Simulation summary

* the reaction MoF6(g) + 7 SiHCl3(g) → MoSi2(s) + 7/2 SiCl4(g) + 3/2 SiF4(g) + 7 HCl(g): RPBE//rev-vdW-DF2 (remark: this method missed its lab check, putting depositions too far uphill) ΔE_elec of reaction -1.85 eV, reaction free energy at 200 °C with each gas at 1 bar -3.97 eV, reaction free energy at 300 °C with each gas at 1 bar -4.39 eV, reaction free energy at 400 °C with each gas at 1 bar -4.81 eV
* Si dangling bond (backed by two Si and one O) with added F near the interface of HfO2/nitrided SiO2 on Si(001), 0.4 Å from the bottom SiO2/Si(001) interface (interface 4), on the Si side: HSE (remark: one site in one model) spin-only total magnetic moment of the supercell, charge state 0 0.00 μ_B, nearest-neighbour distance of the F atom (F–Si), q = 0 1.596 Å, IAO atomic charge of F for the defect in charge state 0 -0.54 e
* electron-attachment-induced fragmentation of vapor-phase ScCl2I into ScClI⁻ and neutral Cl: CCSD(T)//ωB97X-D3(BJ) (remark: not checked against measurements; spin-contaminated) thermochemical threshold at 0 K 3.57 eV
* electron-attachment-induced fragmentation of vapor-phase ZrF4(AsH3) into ZrF3(AsH3)⁻ and neutral F: PBE0-D3(BJ)//ωB97X-D3(BJ) (remark: not checked against measurements) thermochemical threshold at 0 K 5.85 eV
* bixbyite indium(III) oxide (space group Ia-3, no. 206), Cl interstitial migration, path: the lowest for long-range travel, charge +1: GGA-PBEsol (remark: a rival form or path lies close; not checked against measurements) activation volume for migration (positive when the barrier increases with pressure) 0.4 Å^3, rate of change of the diffusion barrier with equibiaxial tensile strain in the (001) plane, lowest value over orientations -71 meV/%, dE_m/dε for in-plane biaxial strain, (001) plane (ε > 0 in tension, max. over orientations) 90 meV/%, lowest (signed) strain coefficient of the migration energy among orientations, under uniaxial tension along [110] -64 meV/%, largest (most positive) strain coefficient of the migration energy among orientations, under uniaxial tension along [110] 59 meV/%
* layered hexagonal (held flat) ZnO with Mg on 66.7% of the cation sites, clamped to the wurtzite phase's (0001) plane at 0% biaxial strain, one quasi-random Mg32Zn16O48 cell: HSE06 on r2SCAN+rVV10 geometries (remark: this method missed its lab check) theoretical band-gap energy (counting any defect levels) 4.37 eV
* HI adsorbed on Ru(0001) precovered with 7.9 Cl per nm², 1.02 nm² cell: r2SCAN+rVV10//rev-vdW-DF2 (remark: the same calculation in rev-vdW-DF2 missed its lab check on clean surfaces; an adsorbed state may be short-lived) Ead (negative = bound) -0.21 eV
* Si0.5Ge0.5(100) with all dimers as OH–Si–Ge–H, alternating in orientation along the row, O atom (bonded to 2 Si of the surface; one of 3 alike) of reacted O3 (split into 3 × O (on Si)), adsorption density 0.82 nm⁻²: PBEsol ΔSCF on r2SCAN+rVV10 geometries (remark: one random arrangement of the alloy; other products may be lower) O 1s core-level binding energy (CLBE, from the surface's pre-adsorption vacuum level, aligned to one measured peak) 535.50 eV
* atomic Cl adlayer on Al/Ir-terminated IrAl(110), lateral cell area: 1.02 nm²: r2SCAN+rVV10//rev-vdW-DF2 (remark: not checked against measurements; the surface itself rearranges) mean energy of formation per adsorbate from Cl2(g) at 9.8 per nm² -1.86 eV
* the aqueous cleavage of the Si-N bond of Si(NH2)3-NHSiH3 (a cluster model of silicon nitride) by HF2⁻, 3 further explicit waters, etchant at 1 mol/L, associative path: r2SCAN-D4/SMD//B3LYP-D4 (remark: this method missed its lab check; the change with temperature is unreliable; probably overstates the barrier, as another protonated group would leave first; ωB97M-V's Si-N barriers are far below those from measured etch rates) log10(k_Eyring/s⁻¹) per bond at 80 °C with 1 mol/L etchant 4.3
* gaseous AuBr3, name: gold tribromide: binary-encounter-Bethe (BEB) theory on Hartree-Fock orbitals with an ωB97M-V threshold (remark: not checked against measurements; its ionization threshold is unsure; Hartree-Fock's electronic state may differ from DFT's) total cross section for ionization by electron impact at 70 eV 16.0 Å², total cross section for ionization by electron impact at 100 eV 15.3 Å², total cross section for ionization by electron impact at 200 eV 11.9 Å², total cross section for ionization by electron impact at 500 eV 6.92 Å², total cross section for ionization by electron impact at 1000 eV 4.18 Å²
* a free-standing (001) film of 4 cation layers cut from non-polar orthorhombic (Pbcn) Hf0.5Zr0.5O2, indexed on a 5.0 × 5.7 × 5.2 Å cell, Hf and Zr in alternate planes, bare: HSE06 on r2SCAN+rVV10 geometries (remark: not checked against measurements; the k-mesh can miss a band edge) depth of the bulk conduction band minimum below the mean vacuum level of the two faces 2.05 eV